Task: estimate the r2SCAN+D3(BJ)-ATM result for neutral antisite Al on the Sb sublattice (site 5 of 7) in In<sub>2</sub>Ga<sub>3</sub>Al<sub>2</sub>Sb<sub>7</sub> [No. 44] (28 atoms per supercell) (remark: doubtful).
Answer: total magnetic moment per cell 0.296 Bohr magnetons and highest spin moment of any atom 0.047 Bohr magnetons

Q: What does OFR2 give for RhGaO<sub>4</sub> [No. 109]?
A: The density of electronic states g(E) within roughly 0.4 eV on either side of the Fermi level is 0.534 states/eV per atom.

Q: What does DFT (r2SCAN) give for Ba4Co3NiGa8 [Cm]?
A: The density of electronic states g(E) within roughly 0.4 eV on either side of the Fermi level is 0.697 states/eV per atom and the enthalpy of mixing ΔH<sub>mix</sub> from the Cmcm end members BaNiGa<sub>2</sub> and BaCoGa<sub>2</sub> is -0.385 meV atom⁻¹.

Task: estimate the DFT (PBEsol) result for a Mo atom occupying a W lattice site (site 1 of 3) in W<sub>2</sub>N<sub>3</sub> [No. 8] (site fraction 1/12).
Answer: substitution energy E<sub>sub</sub> -0.06 eV